Calculated properties

With r²SCAN+U, we obtain for Tl3CuZn2F9 (C2/m) a maximum spin moment within an atomic sphere of 0.81 Bohr magnetons. Calculations on orthorhombic Zr2FeSi (Amm2, orthorhombic) with r2SCAN yield a maximum spin moment within an atomic sphere of 2.19 Bohr magnetons. With r²SCAN+U, we obtain for orthorhombic ZnVO3 (Pnma, orthorhombic) a maximum spin moment within an atomic sphere of 0.80 Bohr magnetons, an average spin splitting in the highest 1 eV of occupied states of 0.016 eV, an average spin splitting in the lowest 1 eV of unoccupied states of 0.009 eV and an energy change from the most favourable altermagnetic order to the most favourable competing order of 5.9 meV per magnetic atom. With r2SCAN, we obtain for Ti3VN4 (Cmmm) a maximum spin moment within an atomic sphere of 1.44 Bohr magnetons.